| Compound | Space group | Functional | Lowest optical-branch frequency at the BZ center (negative for an imaginary mode) [cm-1] |
|---|---|---|---|
| WMoS4 (tungsten molybdenum sulfide) | No. 187 | rVV10 | 27.45 |
| GaAlAsSb | No. 160 | DFT (LDA) | 53.91 |
| Hf2ZrSnO8 (hafnium zirconium tin oxide) | No. 25 | MACE-MPA-0 (machine-learned potential) | -84.29 |
| Pt2CdZn | P4/mmm | PET-OMAD-S (machine-learned potential) | 73.28 |